Computed values

| crystal | symmetry | method | remark | excess enthalpy over a mechanical mixture of P4/mmm ScTi2Ni3 and P4/mmm MgTi2Ni3 [meV atom⁻¹] |
|---|---|---|---|---|
| MgScTi4Ni6 | I4/mmm | OFR2 | doubtful: it includes the strain energy of another functional's geometry | -4.872 |